BaPdI₄O₁₂ [P1] by r2SCAN -> number of 5p electrons per barium atom in filled states 5.9, occupied Ba 5p band center relative to the valence band maximum -10.81 eV, number of 4d electrons per palladium atom in filled states 8.5, occupied Pd 4d band center relative to the valence band maximum -1.20 eV, number of 5p electrons per iodine atom in filled states 2.2, occupied I 5p band center relative to the valence band maximum -5.66 eV
CuYSi₃ [P2/m] by r2SCAN -> average atomic basin volume of yttrium from Bader analysis 15.0 Å³, average atomic basin volume of copper from Bader analysis 14.7 Å³, average atomic basin volume of silicon from Bader analysis 18.4 Å³
GaIrFeHf [F-43m] by r2SCAN -> minimum Fe–Ga interatomic distance 2.67 angstrom, minimum Hf–Fe interatomic distance 2.67 angstrom, minimum Hf–Ir interatomic distance 2.67 angstrom
C₁₂H₁₂N₄ [P2₁/c] by r²SCAN+rVV10 shifted to the HSE06 gap -> RI (long-wavelength limit) 1.79, optical permittivity ε_opt 3.21, RI at 589 nm 1.84, long-wavelength Δn 0.192, refractive-index anisotropy at 589 nm 0.210, constringence 23
HfAg₂F₆ [P-62m] by r²SCAN shifted to the HSE06 gap -> direct-transition absorption onset at α = 1 × 10⁴ cm⁻¹ 5.51 eV, computed absorption threshold measured from the band-gap energy 0.95 eV, direct-transition absorption onset at α = 10 × 10⁴ cm⁻¹ 7.06 eV, α at 589 nm (direct transitions only) 0.00 per μm, theoretical maximum power conversion efficiency of a 0.5 μm thick solar cell from direct absorption 0.0 %
Sn₂NdLi [Cmcm] by r2SCAN -> DOS at the Fermi level (SOC included) 0.25 per eV per atom
AgPd₁₄Te [Amm2] by r2SCAN -> average volume per atom 15.5 A^3/atom
Al₅IrSc [P4/mmm], Ir-193 Moessbauer spectrometry by r2SCAN -> δIS (Ir, rel. to Ir metal) 0.76 mm/s